First-principles data

With DFT-LDA, we obtain for B1 CdS a bulk modulus of 101 GPa. Experimentally, CdS (P63mc) has a bulk modulus of 61.5 GPa.

Calculations on NiO₄Pt [P2/m] with rev-vdW-DF2 yield a volume of 11 Å³ per atom.